Calculated properties

* titanite-type MnO5Si2, Ga at the Si position (4-fold site), 1 in every 8 substituted: DFT-PBEsol substitution energy 3.12 eV
* HfO4Zr (C2/m): DFT-PBE Zr–neighbour distance averaged over the 6 closest atoms 2.111 angstrom
* rock-salt SnS (Fm-3m): MACE-MPA-0 (machine-learned potential) largest normal-mode wavenumber at the simulation cell's Brillouin-zone center 94.60 cm-1
* S3TeZn4 (P-43m): DFT-PBE density 4.507 g/cm^3, average distance from each atom to its closest neighbor 2.419 angstrom, lattice parameter a 5.634 angstrom, Te–neighbour distance averaged over the 4 closest atoms 2.584 angstrom, S–neighbour distance averaged over the 4 closest atoms 2.395 angstrom
* GeO4Sn (Cmmm): DFT-PBEsol average volume per atom 10.8 Å^3/atom
* rutile O2V(001) slab (P4_2/mnm), 6.8 Å slab: DFT (LDA) density of states N(E) averaged over approximately EF ± 0.2 eV 0.662 states/eV per atom
* S4VW (P-6m2): hybrid DFT (HSE06) max. atomic spin moment ms 0.988 Bohr magnetons
* AlSb(110) slab (F-43m), 17.6 Å slab: DFT-PBE E_vac − E_VBM 4.83 eV [measured: ionisation energy = 5.22 eV (single crystal, (110) face, 2e+17 carriers per cm³, 300 K, p-type, photoemission threshold)]
* CrO2, thin (100)-oriented layer, about 9 Å thick, with selenium in place of the outermost oxygen: DFT-PBEsol work function Φ 5.36 eV
* BaCuO3Sr(100) slab (Pmmn), 7.4 Å slab: vdW-DF2 density of states N(E) averaged over approximately EF ± 0.2 eV 0.156 states/eV per atom, max. atomic spin moment ms 0.000 Bohr magnetons
* beta-MoNi4(110) slab, 8.1 Å slab: DFT-PBE surface energy γ 2.51 J/m^2
* Au2CaCd(110) slab (Fm-3m), 9.7 Å slab: DFT (LDA) (remark: doubtful: it includes the strain energy of another functional's geometry) surface energy γ 0.88 J/m^2
* AsSZn(010) slab (Pnma), 7.4 Å slab: DFT-PBEsol surface energy γ 0.42 J/m^2
* Cl3Sc (R-3), two-dimensional (2D) nanosheet, 3-layer: vdW-DF-C09 hole effective mass mh* harmonically averaged over directions 4.445 m0
* F6Li2Sn (P-31m): r2SCAN+D3(BJ) ΔHf -3.02 eV atom⁻¹
* AlAs2In2P(010) slab (Cm), 4.2 Å slab: PBEsol+D3(BJ) E_vac − E_VBM 5.33 eV
* CSi3 (R-3m), P at the Si position (next to 3 C), with 16.7% phosphorus: SCAN density of states N(E) averaged over approximately EF ± 0.4 eV 0.179 states/eV per atom
* tetragonal O3W(100) slab (P4/ncc), 5.3 Å slab: DFT-PBEsol surface energy γ 0.89 J/m^2
* LiNaS2 (C2/m): DFT-PBEsol elastic-constant Debye temperature TD 386.0 K
* AlN2Y (R-3m), Hg at the Y position, 1 in every 7 substituted: DFT (LDA) (remark: doubtful) net μ_spin per cell 0.000 Bohr magnetons, max. atomic spin moment ms 0.000 Bohr magnetons
* Ge3N8Si3 (Pm), neutral vacant Ge site (site 1 of 3), 28-atom host supercell: mBJ theoretical max. energy gap near EF 1.277 eV, theoretical E_LUMO − E_HOMO 0.779 eV
* Hg2S2TeZn(100) slab (Imm2), 4.3 Å slab: DFT (r2SCAN) electron affinity 3.76 eV
* Au2BaMn(110) slab (P4/mmm), 9.7 Å slab: DFT-PBEsol work function Φ 2.67 eV
* GeLaRu3Si (P6_3/mmc): PET-OMAD-S (machine-learned potential) compression modulus 171 GPa